DFT results

| crystal | symmetry | system | functional | remark | result |
|---|---|---|---|---|---|
| ZrNiGe | Pnma, no. 62 | +2% strain applied along the [100] axis | PBEsol | - | N(E) within ~0.4 eV of EF 0.471 states/eV per atom; strain energy per atom 3.838 meV/atom; uniaxial stress (+ tensile, − compressive) 4.075 GPa |
| Ni2PdCu6Sn3 | Imm2, no. 44 | at 20 GPa | mBEEF | - | N(E) within ~0.4 eV of EF 0.375 states/eV per atom |
| LaNbVSi2C | P4/mmm | - | TASK | - | N(E) within ~0.4 eV of EF 0.483 states/eV per atom |
| MgSn3 | P4/mmm, no. 123 | - | LDA | - | N(E) within ~0.4 eV of EF 0.475 states/eV per atom |
| Ba8InN4 | R-3m | on the lattice of Sr8InN4 | r2SCAN | doubtful: the average over energy may be far from the value at the Fermi level itself, and can even change the other way | N(E) within ~0.4 eV of EF 0.485 states/eV per atom |
| CuP2VS6 | P2/c | - | LDA | not the ground state | N(E) within ~0.4 eV of EF 0.514 states/eV per atom; near-EF spin polarization 17.60 %; maximum local spin moment 1.256 μ_B |
| Zr2CrWTa4C8 | P-1 | +3% biaxial strain in the (001) plane, other dimensions held | r2SCAN | - | N(E) within ~0.4 eV of EF 0.323 states/eV per atom; near-EF spin polarization 0.56 %; maximum local spin moment 2.534 μ_B; strain energy per atom 42.51 meV/atom; average in-plane stress (tensile positive) 18.73 GPa |
| Ta3O8 | Pmma | - | LDA | - | N(E) within ~0.4 eV of EF 0.394 states/eV per atom |
| W3MoCu2Al10 | P4/mmm, no. 123 | ε_biax = +0.5% in the (001) plane | r2SCAN | doubtful: the average over energy may be far from the value at the Fermi level itself, and can even change the other way | N(E) within ~0.4 eV of EF 0.126 states/eV per atom |
| SnGe3Si10 | R3m | +2% biaxial strain in the (0001) plane | PBEsol | - | N(E) within ~0.4 eV of EF 0.088 states/eV per atom; strain energy per atom 9.152 meV/atom; average in-plane stress (tensile positive) 3.432 GPa |
| Pb3Sc2Cr2As2O5 | I4/mmm, no. 139 | - | SOGGA | - | N(E) within ~0.4 eV of EF 0.288 states/eV per atom; maximum local spin moment 2.527 μ_B |
| PtMoO4 | P2/c, no. 13 | - | optB88-vdW | - | N(E) within ~0.4 eV of EF 0.411 states/eV per atom |